{"compound": "TaHfSe2Te2", "space_group": "C2/m", "system": "isolated sheet, 2-layer", "method": "rVV10", "cleaving energy [J/m²]": 0.45}
{"compound": "Zr2Hf3S8Te2", "space_group": "Cm", "system": "isolated sheet, 1 layer thick", "method": "rVV10", "cleaving energy [J/m²]": 0.34}